Simulation summary

[MVS] Pt₅Ni₄, (001) film, about 8 Å thick ({210} on the underlying cubic axes), with Au for the outermost Ni (remark: doubtful): work function Φ = 4.73 eV
[HSE] ScAsO₃ [R3m, No. 160]: computed max. energy gap near EF = 5.657 eV, computed energy gap between occupied and unoccupied states = 5.657 eV
[r²SCAN] YPd₆Ga₄ [P6̄m2, No. 187], Hg_Ga (9-fold site), 1 in 12: unit cell dimension a = 7.346 Å, cell parameter along the c axis = 3.887 Å, average bond length at the dopant site (9 nearest neighbors) = 2.723 Å, change in cell volume per atom = 1.956 %
[HSE] Co₇Ga₃ [C2/m, No. 12], (010) surface plane, 6.0 Å film (remark: doubtful: the cells may be in different spin or electronic states, so their differences needn't come from the stated change): DOS within ~0.2 eV of EF = 0.211 states/eV per atom, spin polarization around the Fermi energy = 45.68 %, max. atomic spin moment ms = 2.175 μ_B
[r²SCAN] neptunium [P4/nmm, No. 129] (remark: doubtful): average band velocity magnitude at EF = 2.333 10⁵ m/s
[DFT-LDA] InGa₅Se₅S [Cm, No. 8], sheet, 1 layer (remark: doubtful): E_vac − E_CBM = 4.09 eV
[r²SCAN] SrCa₃Au₆Ag₂ [F222, No. 22]: V/N = 23.5 Å^3/atom
[HSE] Ti₂TaSi₆ [C222, No. 21], Nb_Ta, 1 in 4: ΔE_sub = -0.20 eV
[DFT-LDA] copper germanium telluride [Imm2, No. 44], (010) surface plane, 6.3 Å film: DOS within ~0.2 eV of EF = 0.399 states/eV per atom
[PET-OMat-S (machine-learned potential)] Hf₂Zr₂VN₅ [C2/m, No. 12]: lowest q = 0 optical phonon frequency ν_opt (minus sign if imaginary) = -40.49 cm-1
[r2SCAN+D4] AsP [P2₁/m, No. 11], sheet, 4 layers: cleavage energy = 0.25 J/m2
[HSE12s] TaTcIrAl [F4̄3m, No. 216], (110) surface plane, 8.7 Å film: work function Φ = 4.65 eV
[PBEsol+DMFT] W₂Mo [I4/mmm, No. 139], (001) surface plane, 9.4 Å film: computed E_gap = 0.00 eV
[GGA-PBEsol] V₂W₃CN₄ [Amm2, No. 38], O_N (site 3 of 4), 1 in 20 (remark: doubtful: the average over energy may be far from the value at the Fermi level itself, and can even change the other way): DOS within ~0.4 eV of EF = 0.396 states/eV per atom
[DFT-LDA] CaRhAl₅ [P4/mmm, No. 123]: DOS within ~0.4 eV of EF = 0.346 states/eV per atom
[DFT-LDA] In4Ga2As5Sb [P1]: computed energy gap between occupied and unoccupied states = 0.000 eV